DFT results

Formula & Symmetry & Functional & Remark & Energy of mixing from Ag2CuGa2 and Au2CuGa2 in the I4mm structure [meV/atom] \\
\hline
Ag3AuCu2Ga4 & Amm2, #38 & r2SCAN & doubtful: the cell and its end members may not have kept one structure & -6.618 \\
AgAu3Cu2Ga4 & Amm2, #38 & r²SCAN+SOC & doubtful: it includes the strain energy of another functional's geometry & -4.388 \\